Calculated properties

| compound | symmetry | theory | total magnetic moment per atom [Bohr magnetons per atom] |
|---|---|---|---|
| LiZn12 | I4/mmm, no. 139 | r²SCAN | 0.00 |
| LaCoN3 | C2/m, no. 12 | r²SCANh | 0.00 |
| Fe8RuSe15 | R3, no. 146 | r²SCAN | 0.00 |
| alpha-BiTaO4 | - | r²SCANh | 0.00 |
| RbLiS | P4/nmm, no. 129 | r²SCAN+rVV10 | 0.00 |
| Be2Si2AsP3 | C2, no. 5 | r²SCAN | 0.00 |
| NaCH2ON5·2H2O | C2/c, no. 15 | r²SCAN | 0.00 |
| AgInSe2 | R-3m | r²SCAN | 0.00 |